DFT results

[mBEEF] ScNb₂Rh₉ (space group P4/mmm), Pt incorporated on the Rh sublattice (Pt_Rh) (site 4 of 4), with 5.56% platinum: electronic density of states near the Fermi level (within about 0.4 eV) = 0.657 states/eV per atom
[HSE06+D3] ordered GaSe₀.₂₅S₀.₇₅ (space group C2/m): calculated E_g^dir = 2.454 eV
[PBEsol+DMFT] CoSiGe (space group P4/nmm): calculated band gap = 0.00 eV
[PBEsol] Hf₂ZrCo₄Si₄ (space group Immm), neutral antisite Si on the Co sublattice (Si_Co), 33 atoms/cell: electronic density of states near the Fermi level (within about 0.4 eV) = 0.556 states/eV per atom
[PBEsol] Co₅NiCu (space group R3m): atomic volume = 10.5 Å3/atom
[HSE06] Ga₇Te₁₀ (space group R32), Li incorporated on the Te sublattice (Li_Te) (site 3 of 5), on 1 of 20 sublattice sites: substitution energy E_sub = 0.37 eV
[r2SCAN-L] Rb₂Ag₂ZrS₂Se₂ (space group C2), Ta incorporated on the Zr sublattice (Ta_Zr), on 1 of 4 sublattice sites (remark: doubtful: it includes the strain energy of another functional's geometry): substitution energy E_sub = 2.71 eV
[PBEsol] PrCuSb2 (space group P4/nmm), (100) surface, 6.5 Å film: E_vac − E_F = 4.01 eV
[rVV10] HfZr₂S₄Se₂ (space group P3m1), La incorporated on the Hf sublattice (La_Hf), on 1 of 4 sublattice sites (remark: doubtful): total magnetization of the cell = 0.267 μ_B, maximum site-projected spin moment = 0.021 μ_B
[HSE06] Zr₃C₂N (space group P3̄m1), (101̄0) surface, thickness t = 8.5 Å: calculated band gap = 0.00 eV
[PBEsol] ordered CuTe₀.₅Se₁.₅ (space group Cc): bulk modulus B = 43 GPa
[r2SCAN] spinel Ni₂GeO₄: maximum site-projected spin moment = 1.677 μ_B [expt.: ordered moment = 2.2 μB (cubic, for Ni, 4.2 K)]
[TM] BeZnTe₂ (space group I4̄2d), (110) surface, thickness t = 4.1 Å: calculated E_g^dir = 2.748 eV
[r2SCAN] Pd₅Au₄Bi (space group P4/mmm), (110) surface, thickness t = 7.1 Å (remark: doubtful: the cells may differ in a second way, such as a distortion that only some of them made, so their differences needn't come from the stated change): E_vac − E_F = 4.99 eV
[r2SCAN] SrAu₃Si₂ (space group C2/m), (100) surface, thickness t = 21.9 Å: E_vac − E_F = 3.67 eV
[HSEsol] PtCu2, (001) film, about 11 Å thick, with Ag for the outermost Cu (remark: doubtful): electronic density of states near the Fermi level (within about 0.2 eV) = 0.314 states/eV per atom
[SevenNet-l3i5 (machine-learned potential)] KScSeTe (space group R3m), neutral Te-on-Se antisite, 28-atom cell, from the pure elements: formation energy E_f = 0.77 eV
[PBEsol+D3(BJ)] Ag2SiTe3 (space group P21/c), neutral Si vacancy, 24-atom cell, from the pure elements (remark: doubtful: it includes the strain energy of another functional's geometry): formation energy E_f = 1.61 eV
[PBEsol] HgZn₅Se₆ (space group P1), neutral antisite Hg on the Zn sublattice (Hg_Zn) (site 1 of 5), 24-atom supercell, elemental reference states: formation energy E_f = 1.03 eV
[HISS] ordered Sr₀.₅Ca₁.₅ScAg₄Ge₃ (space group Fmm2): calculated band gap = 0.00 eV
[PBEsol] Co2NiPtB4 (space group Cm): v_t (polycrystal) = 3.270 km/s, Debye temperature derived from elastic moduli = 536.7 K
[HISS+SOC] ScZrIn, (100)-oriented film, approx. thickness 8 Å, Ga instead of the outermost In: calculated band gap = 0.00 eV
[HSE06] Rb2WClBr5 (space group I4mm) (remark: doubtful): calculated band gap = 0.28 eV
[rVV10] SiC (space group R3m), isolated sheet, 1L nanosheet: conduction band minimum below the vacuum level = 2.54 eV [expt.: SiC (6H, P63mc): electron affinity = 3.3 eV]